DFT results

Au on W's site in amorphous W64B20N16 (mean over sites) was studied in DFT-r2SCAN (remark: not checked against measurements; a learned potential made the glass; only 2 sites gave a value; sites were chosen for an easy hop of the host's atom), where its binding energy of the solute–V_W pair at neighbouring sites (positive = bound) equals 0.66 eV, its migration energy for exchange with a neighbouring W vacancy equals 0.34 eV and its vacancy-hop activation energy relative to W self-diffusion (migration barrier difference minus binding energy) equals -1.12 eV.
tantalum in place of an tungsten atom in amorphous W₃₉Si₂₃N₃₈ (avg. over sites) was studied in RPBE on r²SCAN geometries (remark: not checked against measurements; a learned potential made the glass; sites were chosen for an easy hop of the host's atom), where its binding energy of the solute–V_W pair at neighbouring sites (positive = bound) equals -0.12 eV, its migration energy for exchange with a neighbouring W vacancy equals 1.24 eV and its vacancy-hop activation energy relative to W self-diffusion (migration barrier difference minus binding energy) equals 0.07 eV.
niobium in place of an tungsten atom in amorphous Ta₄₀W₃₅Si₂₅ (avg. over sites) was studied in DFT-r2SCAN (remark: not checked against measurements; a learned potential made the glass; only 2 sites gave a value; sites were chosen for an easy hop of the host's atom), where its binding energy of the solute–V_W pair at neighbouring sites (positive = bound) equals 0.01 eV, its migration energy for exchange with a neighbouring W vacancy equals 1.19 eV and its vacancy-hop activation energy relative to W self-diffusion (migration barrier difference minus binding energy) equals -0.37 eV.
yttrium in place of an tungsten atom in amorphous W₃₉Si₂₃N₃₈ (avg. over sites) was studied in PBEsol on r²SCAN geometries (remark: not checked against measurements; a learned potential made the glass; some hops don't start from their lowest state; some hops differ from the host atom's; only 2 sites gave a value; sites were chosen for an easy hop of the host's atom), where its binding energy of the solute–V_W pair at neighbouring sites (positive = bound) equals -0.31 eV and its vacancy-hop activation energy relative to W self-diffusion (migration barrier difference minus binding energy) equals -0.63 eV.